Calculations on Sb on Se's site in In3AsSe3 (space group Cm) (site 2a at 0.68 0 0.53, in the growth that favours it most) with r²SCAN+rVV10 with HSE06 band edges (remark: further charges may be stable) yield a formation energy at the VBM for charge state +1 of 1.57 eV, a formation energy at the VBM for charge state 0 of 0.89 eV and a formation energy at the VBM for charge state -1 of 1.37 eV. Calculations on S on Hg's site in HgCdS2 (space group Pmn21) with r²SCAN+rVV10 with HSE06 band edges (remark: further charges may be stable) yield a zero-phonon line energy E_ZPL for capture of an electron by the defect with charge +1 of 0.66 eV, a Franck–Condon relaxation energy on electron trapping by the +1 charge state of 0.49 eV, a mean phonon energy ħω for electron capture at q = +1 of 18 meV and a classical nonradiative multiphonon (NMP) barrier for electron capture in charge state +1 of 0.02 eV. With r²SCAN, we obtain for the (010) surface of V12CrSi3 (space group Pmmm) (ending in V4Si2 over 2 V) a vacuum work function of 4.31 eV. Calculations on As vacancy in Li2Ba2SbAs (space group P-6m2) (in the growth that favours it most) with r²SCAN+rVV10 with HSE06 band edges yield a formation energy at the VBM for charge state +2 of -0.70 eV, a formation energy at the VBM for charge state +1 of -0.25 eV, a formation energy at the VBM for charge state 0 of 0.96 eV and a formation energy at the VBM for charge state -1 of 2.53 eV. With r²SCAN, we obtain for the (110) surface of Sc2IrO6 (space group P42/mnm) (ending in O over 2 O) a surface energy γ of 0.99 J/m2. With DD-RSH-CAM, we obtain for a lithium atom occupying a magnesium lattice site (Li_Mg) in NiAs-type MgTe an acceptor ionization energy (0/-1) of 0.02 eV and an Ec − ε(0/-1) of 1.66 eV. Calculations on a fluorine atom occupying an oxygen lattice site (F_O) in Ti2O(PO4)2 (space group P-1, No. 2) (crystallographic site 2i, (x, y, z) = (0.25, 1.0, 0.11)) with r²SCAN with HSE06 band edges (remark: further charges may be stable) yield a zero-phonon energy for hole capture at a centre of charge 0 of 3.48 eV, a reorganisation energy λ for hole capture by a centre of charge 0 of 1.00 eV, a mean phonon energy ħω for hole capture at q = 0 of 106 meV, a HR factor S, lower limit (h⁺ capture, charge state 0) of 9.4, a classical hole capture barrier from the configuration coordinate diagram (initial charge 0) of 1.54 eV and a photoluminescence peak energy for radiative recombination of a valence-band hole with the defect in charge state 0 of 2.48 eV. With HSE06, we obtain for a hydrogen interstitial defect (H_i) in CaO2 (space group C2/c, No. 15) an ε(+1/0) − Ev of 1.43 eV, a donor ionization energy (+1/0) of 3.88 eV, an acceptor ionization energy (0/-1) of 1.76 eV and an Ec − ε(0/-1) of 3.54 eV.